Q: What does HSE06 on r2SCAN geometries give for an In atom (neighbours O at 2.01, 2.07, 2.10 and 2.11 Å; nearest metal Zn at 3.02 Å; 4.81 Å from the defect) at an O vacancy holding one H (charge 0; as H on metal; the missing O was bonded to 2 In and 2 Zn; nearest metals Zn at 1.8 Å, Zn at 2.0 Å, Ga at 3.3 Å, In at 3.3 Å and In at 3.4 Å) in low-density a-InGaZnO4 (ρ = 5.24 g/cm³) (remark: not checked against measurements; a learned potential made the glass; it may ionize in a larger cell; this method's Ga and In couplings were 30 to 70% too small in two measured radicals; the isotropic part lacks core polarization; this form is never the stable one in HSE06)?
A: The ¹¹⁵In Fermi contact hyperfine coupling is 45.6 MHz, the principal hyperfine parameter Aii of ¹¹⁵In (smallest in magnitude) is 44.9 MHz, the middle eigenvalue of the In-115 hyperfine matrix (ordered by magnitude) is 45.1 MHz and the principal ¹¹⁵In hyperfine coupling constant of greatest magnitude is 46.9 MHz.